DFT results

According to PBE, the (001) surface plane of C49 TiSi₂ in Cmcm, #63 (5.4 Å film) has a WF of 4.46 eV. In the lab, TiSi2 (Fddd) shows a work function of 4 eV (approximate mid-value of reported values).
At the PBEsol level, Ga3NO3 in P63/m shows a volume of 13.1 Å^3/atom.
At the PBEsol level, Ti₃C₂F in P-4m2, #115 shows a length of lattice vector a of 2.901 Å and a lattice parameter c of 8.006 Å.
According to rev-vdW-DF2, a nanosheet of InBr in Cmcm, #63 (2 layers) has an average nearest-neighbor distance ⟨dNN⟩ of 3.027 Å, a thickness between the outermost atoms of 9.721 Å and an avg. interlayer spacing of 6.173 Å.
According to r2SCAN, As substituting for S (site 4 of 4) in MoSSe in Cm (1 in 8) (remark: doubtful: it includes the strain energy of another functional's geometry) has a substitution energy of 1.87 eV.
At the PET-OMat-S (machine-learned potential) level, YBaAs in I4/mmm, #139 shows a volume of 29.2 Å^3/atom.
According to LDA, the (110) surface plane of fcc Co (8.7 Å film) has a density of states within about 0.2 eV of the Fermi energy of 1.133 states/eV per atom, a spin polarisation near the Fermi level of -66.86 % and a highest spin magnetic moment among all atomic sites of 1.790 μB.
At the HSE06@PBE level, the (110) surface plane of AlAs (6.0 Å film) shows an EA of 4.87 eV. As measured, AlAs (zincblende, F-43m) has an electron affinity of 3.5 eV (298 K).
According to r2SCAN, a neutral N interstitial in Ni2B in I4/mcm (24-atom cell) has a density of states within about 0.4 eV of the Fermi energy of 0.508 states/eV per atom.
At the vdW-DF-cx level, Ag2Cd in Immm shows a density of states within about 0.2 eV of the Fermi energy of 0.303 states/eV per atom.
According to PBE, Al₄TaTi in Amm2, #38 has a density of states within about 0.4 eV of the Fermi energy of 0.442 states/eV per atom.
According to PBEsol, the (110) surface of VNiSi in F-43m (5.7 Å film) has a net magnetic moment μ of 0.08 Bohr magnetons per atom.